## Zr2Nb2VN5 (P3m1, trigonal)
WC results
density of states within about 0.2 eV of the Fermi energy: 0.370 states/eV per atom

## Ta2ZrMoC4 (Pmmm, orthorhombic)
HSE06 results
density of states within about 0.2 eV of the Fermi energy: 0.269 states/eV per atom

## Li3Te (Pm-3m)
HSE06 results
density of states within about 0.2 eV of the Fermi energy: 0.136 states/eV per atom

## L12 ZrAl3 (Pm-3m), at 3 GPa
vdW-DF3-opt1 results
density of states within about 0.2 eV of the Fermi energy: 0.449 states/eV per atom
mean magnitude of the group velocity on the Fermi surface: 7.191 10⁵ m/s